First-principles data

According to r2SCAN+rVV10//rev-vdW-DF2, CH$_{3}$CCH(ads) → CH$_{3}$CC(ads) + H(ads) on CoAl(110) with mixed Al/Co termination (remark: not checked against measurements; the slab's lower magnetic state isn't used) has a reaction energy relative to isolated adsorbed species, without coadsorbate interactions of 0.15 eV.
According to PBE0-D3(BJ) on r2SCAN+rVV10 geometries, the reaction P-O + HF → P-F + H-O of one molecule with one P-O bond in phosphosilicate glass (PSG) with P:Si = 1:8 (Si$_{32}$P$_{4}$O$_{74}$ model) (one representative 1.56 Å P–O bond in a 143° P–O–Si linkage, with 4 O ligands on the attacked P and 1 P and 1 Si on the leaving O) (remark: the same calculation in r2SCAN+rVV10 missed its lab check on reaction energies; the glass is a bond-switching model) has a Δ$_{r}$E relative to the infinitely separated molecule and glass, negative if exoergic of -0.04 eV.
At the r2SCAN+rVV10//rev-vdW-DF2 level, the reaction cyclo[C(CH2CH3)(SiH)CHCHCHCH]* → cyclo[C(CH2CH3)(Si)CHCHCHCH]* + H* on Si-terminated CoSi2(111) (remark: not checked against measurements) shows a reaction energy relative to isolated adsorbed species, without coadsorbate interactions of -0.43 eV.
At the r2SCAN+rVV10//rev-vdW-DF2 level, the decomposition of surface-bound SiI$_{2}$CH$_{3}$ to surface-bound CH$_{3}$ and SiI$_{2}$ on silicon-terminated NbSi$_{2}$(10$\bar{1}$2) (remark: not checked against measurements; the surface itself rearranges) shows a reaction energy relative to isolated adsorbed species, without coadsorbate interactions of -0.36 eV.
According to optB88-vdW//rev-vdW-DF2, SiF(CH$_{3}$)$_{2}$(ads) → Si(CH$_{3}$)$_{2}$(ads) + F(ads) on the Mo(110) surface (remark: not checked against measurements) has a reaction energy relative to isolated adsorbed species, without coadsorbate interactions of 0.10 eV.
According to RPBE//rev-vdW-DF2, WCl$_{6}$(ads) → WCl$_{5}$(ads) + Cl(ads) on the W(110) surface (remark: this method puts whole depositions too far uphill) has a reaction energy relative to isolated adsorbed species, without coadsorbate interactions of -3.22 eV.
According to r2SCAN+rVV10, the reaction Si-O + HCl → Si-Cl + H-O of one molecule with one Si-O bond in glassy SiO$_{2}$ (local geometry of one site selected for a low transition state: Si–O 1.62 Å, Si–O–Si 128°, 4 O nearest neighbours at the attacked Si, 2 Si at the leaving O) (remark: this method missed its lab check on reaction energies; a learned potential made the glass) has a Δ$_{r}$E relative to the infinitely separated molecule and glass, negative if exoergic of 0.57 eV.
According to rev-vdW-DF2 on r2SCAN+rVV10 geometries, the reaction Si-F + HBr → Si-Br + HF of one molecule with one Si-F bond in F-doped silicon oxide (SiOF) with 7 at.% F (amorphous Si$_{36}$F$_{8}$O$_{68}$ model) (one 1.58 Å bond chosen for a low-energy saddle point, first coordination shell 1 F + 3 O around the attacked Si and 1 Si around the leaving F) (remark: the same calculation in r2SCAN+rVV10 missed its lab check on reaction energies; the glass is a bond-switching model) has a final-state energy relative to the free reactant molecule and pristine glass (by-product in the gas phase, negative if exoergic) of 0.44 eV.
At the r2SCAN+rVV10//rev-vdW-DF2 level, the dissociation of adsorbed Ru(C$_{6}$H$_{6}$) into adsorbed Ru and adsorbed C$_{6}$H$_{6}$ on the Al-terminated RuAl(100) surface (remark: this method puts whole depositions too far uphill) shows a reaction energy relative to isolated adsorbed species, without coadsorbate interactions of 1.58 eV.
According to optB88-vdW//rev-vdW-DF2, the reaction Ti(CH3NCH2)(N(CH3)2)2(Cp)* → Ti(N(CH3)2)2(Cp)* + CH3NCH2* on N/Ti-terminated TiN(100) (remark: this method puts whole depositions too far uphill) has a reaction energy relative to isolated adsorbed species, without coadsorbate interactions of -0.22 eV.
At the RPBE//r2SCAN+rVV10 level, the reaction C4H9S* + H2O → BuSH + OH* at a full inhibitor layer of butanethiol (bound by BuSH → C4H9S* + ½ H2; 6.1 per nm²) on bare Cu(111) (1.48 nm² cell) (remark: r2SCAN+rVV10 missed its lab check on layers' densities and losses) shows a ΔE$_{r}$ for forming the adsorbed products from the non-interacting reactants of 1.81 eV, an overall reaction energy, separated reactants to separated products of 0.24 eV, a reaction energy including product desorption, relative to the separated reactants, with the surface annealed of 0.15 eV and a byproduct desorption energy, E$_{des}$ of -1.57 eV.
At the RPBE//rev-vdW-DF2 level, cleavage of CHCCH* into CHC* and CH* on PtSi(011) terminated by Si (axis convention b < a < c) (remark: not checked against measurements; the surface itself rearranges) shows a reaction energy relative to isolated adsorbed species, without coadsorbate interactions of 1.64 eV.